crystal	space group	case	theory	theoretical VBM–CBM gap [eV]	expt.
La3PdGe3	Imm2	-	HSE06	0.00	-
HfPt2Se4TeS	P1, no. 1	-	rev-vdW-DF2	0.33	-
ScSnTe	P4/nmm	(101) surface, 11.1 Å film	r²SCAN+SOC	0.00	-
Cs4Zn3CdAs4	I-42m, no. 121	-	HSE06	0.65	-
Pd7Ag2	P-31m, no. 162	(11-20) slab, 9.6 Å thick	PBEsol	0.00	-
Hg3InGa2Te3I3	P31m, no. 157	-	HSE06+D3(BJ)	1.53	-
Pt2In3	C2/m, no. 12	-	HISS	0.00	-
Ti2MoAu	P4/mmm, no. 123	(110) slab, 9.1 Å thick	mBEEF	0.00	-
Ga4AlP3Sb2	Cm	(010) surface, 4.0 Å film	HSE06	2.28	-
Bi2In2Sb2Se9	C2/m	-	r²SCAN+D4	0.53	-
Mg2CuAs2O8	P-1	-	optB88-vdW	0.72	-
PbSnS2	P-3m1, no. 164	(10-10) slab, 4.7 Å thick	HISS	1.39	bulk PbSnS2 (Pnma): optical gap = 1.05 eV